First-principles data

r2SCAN ΔSCF run on amorphous HfO2 between W(110) electrodes, O atom (bonded to 2 Hf at 2.03 to 2.16 Å and 2 W at 2.17 Å; 1.6 Å into the amorphous HfO2 from the electrode's outer plane) in a stack (remark: atoms' shifts narrowly missed their lab check; one small model of the interface; the stack has a lower, rebuilt form; the shift's zero is unsure by a few tenths of an eV) finished: core-level O 1s binding-energy shift (relative to the mean line 3 to 5.5 Å from the metal in the amorphous HfO2) = 0.13 eV